| formula | symmetry | theory | result |
|---|---|---|---|
| stannite copper magnesium tin sulfide | - | DFT-r2SCAN | density 4.01 g/cm³; energy above competing phases 19 meV/atom; cohesive energy 3.80 eV/atom |
| chalcopyrite zinc tin diphosphide | I-42d | r2SCAN's harmonic phonons, and in part a learned potential's expansion of a structure that it relaxed and DFT didn't | zero-point shift of the gap, with r2SCAN's phonons -75 meV; shift of the gap at 300 K from the static crystal's, with r2SCAN's phonons -148 meV; change of the gap with temperature near 300 K, with r2SCAN's phonons -0.375 meV/K |
| Er2V2O7 | Fd-3m | DFT-r2SCAN | bulk modulus 219 GPa |
| Sc5GeTe4 | I4/m | r2SCAN+rVV10 | computed band gap 0.00 eV |
| Ni2Sb2Sm | P4/nmm | r2SCAN+rVV10 | formation energy -0.68 eV/atom |
| Cr3MnO16V4 | P2/m | r2SCAN+U | volume 11.6 Å³/atom |
| Ca2ZrO4 | C2/m | DD-RSH-CAM with spin-orbit coupling | computed excess of the least direct gap over the band gap by DD-RSH-CAM 0.00 eV |
| Bi2Pt3S2 | I2_13 | DFT-PBEsol | magnetic moment 0.00 μB/atom |
| Cu17Sc2(11-20) slab | R-3m | DFT-r2SCAN | surface energy 1.52 J/m2 |
| Au2F8Pb(010) slab | P-1 | r2SCAN+rVV10 | surface energy 0.37 J/m2 |
| Al7Mg | Fm-3m | DFT-r2SCAN | shear modulus 49 GPa; Young's modulus 124 GPa |
| AlN2Zr3 | P6_3/mmc | linear response in r2SCAN | electron-phonon coupling λ 0.47 |
| MgO5V2 | Cmcm | Meep, on r2SCAN+rVV10 with the gap of HSE06 | wire-grid extinction ratio at 193 nm 2.1 dB; wire-grid transmittance at 193 nm 85 % |
| rock-salt ZrSe | Fm-3m | DFT-r2SCAN | formation energy -1.17 eV/atom |
| C4Ta2Ti3 | P-3m1 | DFT-r2SCAN | density 8.98 g/cm³; energy above competing phases 10 meV/atom; cohesive energy 7.62 eV/atom; states at Fermi level 0.19 per eV per atom |
| AgAlCd2Se4 | Pmn2_1 | DFT-r2SCAN | density 5.25 g/cm³; energy above competing phases -1 meV/atom; cohesive energy 3.09 eV/atom |